Calculated properties

reaction Ru(C6H6)(tmm)* → Ru(CH2C(CH)CH2)(C6H6)* + H* on Ru(0001) precovered with 10.1 H per nm², 1.59 nm² cell, tmm: trimethylenemethane by RPBE//rev-vdW-DF2 (remark: the search may have missed a lower arrangement of the layer) -> transition-state destabilisation relative to the clean surface, both energies referenced to the gas (positive = less stable) 0.24 eV